formula; symmetry; system; theory; calculated Eg [eV]; experimental value
ReMoO6; P4/mmm; -2% biaxial strain parallel to (001); DFT (PBE); 0.00; -
ordered GaSe0.125S0.875; P3m1; P = 1 GPa; HSE06@PBE; 2.05; -
In6Se7; P2_1/m; under biaxial strain of +2.4% in the (001) plane, other dimensions fixed; r2SCANh; 0.90; unstrained In6Se7 (monoclinic, In6Te7 type, P21/m): band gap 0.34 eV (indirect)
Y2ScAlO6; P-6m2; +0.5% biaxial strain parallel to (0001); HSEsol; 4.84; -
Li2TaVO6; C2/m; -; r2SCAN0; 4.08; -
SiGe5P8; Pm; at 1.5 GPa; DFT (PBEsol); 0.00; -
Pb5CdTe6; C2/m; uniaxially strained by +1.5% along [010]; HSEsol; 1.08; -
Na4SiGeO6; Cm; -; PBEsol0; 5.59; -
AlNbC2; P63mc; on the lattice of GaNbC2; WC; 0.52; -
zinc-blende BP; -; -; PBE0@PBE; 2.60; band gap 2.0 eV (adamantine, 300 K)
Ca2AsBr; P-6m2; -; DFT (PBE); 1.17; -
TiSnSi2O8; Pmmn; -; HSEsol; 3.46; -